Computed values

Li2C6H2O4·2H2O in C2/m by DFT (r2SCAN) => bulk modulus 36 GPa
Tm4As3S3 in P4mm by DFT (r2SCAN) => bulk modulus 81 GPa
Sc5Zr3N8 in R-3m by DFT (r2SCAN) => bulk modulus 231 GPa
hexagonal C2 Mo1 Nb1 in P6₃/mmc, no. 194 by DFT (r2SCAN) => bulk modulus 331 GPa